Calculated properties

Q: What does r²SCAN+rVV10 give for a (110) slab of tetragonal Ru2MnTa3 (P4/mmm, no. 123) (6.4 Å slab)?
A: The E_surf is 3.01 J m⁻².

Task: estimate the hybrid DFT (HSE06) result for a neutral Ag vacancy (site 2 of 3) in Sr2Ag4SnGe3 (P-4m2) (30-atom cell, from the pure elements) (remark: doubtful: it includes the strain energy of another functional's geometry).
Answer: formation energy 1.42 eV

Task: estimate the r²SCAN+D3(BJ) result for Sn incorporated on the In sublattice (Sn(In)) in tetragonal InIr2Nb2 (P4/mbm, no. 127) (on 1 of 6 sublattice sites).
Answer: substitutional energy 0.18 eV

Task: estimate the vdW-DF-C09 result for the (100) surface of WFePt2 (I4/mmm) (3.8 Å film).
Answer: net magnetization 0.65 μB/atom

Task: estimate the DFT (PBEsol) result for a (110) slab of tetragonal Ga5Co4Rh (P4/mmm, no. 123) (4.1 Å slab).
Answer: E_surf 1.81 J m⁻²

Q: What does vdW-DF-cx give for orthorhombic Pt2Ta (Immm, no. 71)?
A: The near-Fermi-level density of states (DOS, window half-width ≈ 0.2 eV) is 0.521 states/eV per atom and the Fermi-surface average of v_F is 6.119 10⁵ m/s.

Task: estimate the DFT (r2SCAN) result for rhombohedral NiBiF6 (R-3, no. 148).
Answer: c 14.35 Å

Q: What does DFT (r2SCAN) give for Bi incorporated on the Sn sublattice (Bi(Sn)) (site 3 of 3) in monoclinic Sn5Se7 (C2/m, no. 12) (10% Bi-doped)?
A: The a-axis length is 13.42 Å, the unit-cell parameter b is 4.047 Å, the c is 12.64 Å, the mean dopant–neighbour distance over the 3 closest atoms is 2.814 Å and the atomic volume change ΔΩ/Ω_0 is -0.143 %.

Task: estimate the MS1 result for a (001) slab of cubic Al12Ti (Im-3, no. 204) (7.6 Å slab).
Answer: near-Fermi-level density of states (DOS, window half-width ≈ 0.2 eV) 0.308 states/eV per atom

Task: estimate the r²SCAN+D3(BJ) result for a 2D sheet of rhombohedral LaHCl2 (R3m, no. 160) (layer number N = 1).
Answer: ionisation energy 7.92 eV

Q: What does HSE12s give for tetragonal AlZnPdRh (P4mm, no. 99)?
A: The near-Fermi-level density of states (DOS, window half-width ≈ 0.2 eV) is 0.223 states/eV per atom and the Fermi-surface average of v_F is 8.107 10⁵ m/s.

Task: estimate the optPBE-vdW result for Au incorporated on the Nb sublattice (Au(Nb)) in hexagonal NbB2 (on 1 of 8 sublattice sites).
Answer: near-Fermi-level density of states (DOS, window half-width ≈ 0.4 eV) 0.349 states/eV per atom

Task: estimate the DFT (r2SCAN) result for a neutral S vacancy in Pd3Tl2S2 (R-3m) (28-atom cell, from the pure elements).
Answer: formation energy 2.24 eV

Task: estimate the DFT (r2SCAN) result for a (001) slab of tetragonal CdTl2GeSe4 (I-42m, no. 121) (10.0 Å slab).
Answer: E_surf 0.76 J m⁻²

Q: What does DFT (PBEsol) give for monoclinic Cr2W3VB4 (C2, no. 5) (remark: doubtful: it relaxed to a cell whose proportions differ from the given one's by over 8%)?
A: The near-Fermi-level density of states (DOS, window half-width ≈ 0.4 eV) is 0.570 states/eV per atom.

Task: estimate the mBEEF result for a (001) slab of tetragonal Sn6Rh4La (I-42m, no. 121) (14.4 Å slab).
Answer: near-Fermi-level density of states (DOS, window half-width ≈ 0.2 eV) 0.511 states/eV per atom

Q: What does rVV10 give for a 2D sheet of hexagonal WTe2 (P-6m2, no. 187) (3-layer slab) (remark: doubtful)?
A: The electron affinity (EA) is 3.90 eV.

Task: estimate the DFT (PBEsol) result for orthorhombic ordered Ta0.5Nb2.5GaN (Amm2, no. 38).
Answer: bulk elastic modulus 225 GPa

Q: What does hybrid DFT (HSE06) give for a sheet of CoSe2 (P-3m1) (3 layers)?
A: The near-Fermi-level density of states (DOS, window half-width ≈ 0.2 eV) is 0.347 states/eV per atom.

Task: estimate the PET-OMat-S (machine-learned potential) result for tetragonal CuHfSiAs (P4/nmm, no. 129).
Answer: E_form -0.52 eV atom⁻¹

Q: What does PET-OMat-S+D3(BJ) (machine-learned potential) give for Li3TaNb2Co3Al3 (Imm2)?
A: The cell volume per atom is 12.7 Å³ per atom.

Task: estimate the DFT (PBEsol) result for a (001) slab of ullmannite-type IrSbSe (6.2 Å slab).
Answer: electron affinity (EA) 4.50 eV

Q: What does DFT (PBEsol) give for Zr incorporated on the Sc sublattice (Zr(Sc)) in a sheet of InScS3 (on 1 of 4 sublattice sites)?
A: The calculated largest eigenvalue gap in the neighborhood of the Fermi level is 1.288 eV and the calculated electronic gap between occupied and empty levels is 0.000 eV.

Task: estimate the hybrid DFT (HSE06) result for Pb incorporated on the Ag sublattice (Pb(Ag)) in monoclinic CuAg2FrSe2 (C2/m, no. 12) (on 1 of 8 sublattice sites).
Answer: calculated largest eigenvalue gap in the neighborhood of the Fermi level 0.753 eV, calculated electronic gap between occupied and empty levels 0.709 eV, cell spin magnetic moment 1 μ_B and max. atomic spin moment m_s 0.239 μ_B